DFT results

| Crystal | Case | Functional | Remark | Result |
|---|---|---|---|---|
| N on O's site in amorphous In-Ga oxide (In:Ga = 1:2) | at an O site originally bonded to Ga at 1.87 Å, Ga at 1.88 Å, Ga at 2.04 Å | DD-PBE0 | a learned potential made the glass; not checked against measurements, and a related check on crystals missed; one site in one model | ΔE for filling V_O with ½N2 (q = 0 → -1, EF = E_CBM, negative if favorable) -1.27 eV; ΔE for filling V_O with ½N2 (q = +2 → -1, EF = E_CBM, negative if favorable) -1.83 eV |
| amorphous Si3N4 with 4.3 NH2 and 4.3 NH per nm² | reaction N-H* + MoCl5 → N-MoCl4* + HCl at a full inhibitor layer of 2,2,6,6-tetramethyl-3,5-heptanedione (enol) (bound by Hthd + NH2* → C11H19O2* + NH3; 1.7 per nm²), 1.16 nm² cell, gas at 10 Pa | transition-state theory on optB88-vdW//r²SCAN+rVV10 | not checked against measurements; a higher saddle may lie on the way; from a constrained structure, not a true saddle; its edge-sharing tetrahedra may be unusually reactive; one patch of a glass that a learned potential made; the by-product is still bonded; the slab has a lower form; with estimated vibrations | log10 of the back-reaction rate constant in s⁻¹ at 400 °C 11.2 |
| uncovered (0001) face of ruthenium | Hf atom (bonded to 10 C and 2 Cl, and to Ru of the surface) of intact adsorbed HfCp2Cl2, coverage 0.99 per nm² | r²SCAN on r²SCAN+rVV10 geometries | at best metastable, as a reacted form is lower | Bader atomic charge q(Hf) in the electronic ground state 2.00 e; final-state partial charge on Hf from Bader analysis, including the charge of the core hole 1.71 e; number of electrons gained by the adsorbate on core-hole formation from Bader analysis, which overestimates the charge transfer 0.98 |
| Cu_W in a-W36Si14N50 | mean over sites | PBEsol on r²SCAN geometries | not checked against measurements; a learned potential made the glass; only 1 site gave a value; sites were chosen for an easy hop of the host's atom | attractive interaction energy with a neighbouring W vacancy (negative if repulsive) 0.50 eV |